the gas-phase oxidative addition WCp2 + Cl2 → WCp2Cl2 was studied in ωB97X-D3(BJ), where its distance between the formerly bonded Cl atoms in the product equals 3.19 Å, its Mayer BO of the ruptured Cl-Cl bond at the product geometry equals 0.00, its length of the newly formed W–Cl bond in the product equals 2.44 Å, its Mayer bond order between the newly bonded W and Cl atoms in the product equals 0.88 and its q(W) (Hirshfeld, product) equals 0.34 e.